DFT results

Crystal  Space group  Case  Method  Remark  Result
TlAgZn2S4  I-42m  (110) surface  r2SCAN meta-GGA  -  surface energy 0.43 J m⁻²
KSrTbWO$_6$  F-43m  (100) facet  r2SCAN meta-GGA  4f levels left out  IP 4.57 eV
Ca$_7$YF$_{16}$  Fm-3m  (210) facet  r2SCAN meta-GGA  may be polar  surface energy 0.64 J m⁻²
CsAgSe$_4$  P2$_1$2$_1$2$_1$  neutral Se vacancy, under selenium-rich conditions  r2SCAN+rVV10  -  formation energy E$_f$ 0.75 eV